Simulation summary

[r2SCAN+rVV10] α-cristobalite SiO2(101) with 4.9 single silanols per nm², band of the bend of OH bonded to Hf and Si (the lower in wavenumber of 2 such; one mode per cell) at the reacting site before the step Hf-O-H* + GaMe3 → Hf-O-GaMe2* + CH4 (earlier: HfCl4 binds at O-H and loses Cl as HCl, then H2O replaces the grafted group's Cl with OH, releasing HCl (three times)), 1.6 nm² cell (remark: such values missed their lab check in r2SCAN+rVV10; less sure, as it couples to atoms that were held): harmonic wavenumber = 521 cm-1
[r²SCAN] hexagonal NbN [P-6m2, no. 187], vacancy-assisted Re migration, on Nb's site, paired with a vacancy of Nb (remark: not checked against measurements; activation energies built on it missed their lab check): migration barrier (along [001]) = 3.17 eV, upper bound on the migration barrier (in all three dimensions) = 3.42 eV, top of the highest hop in which the guest moves (above the lowest guest-vacancy pair) = 1.63 eV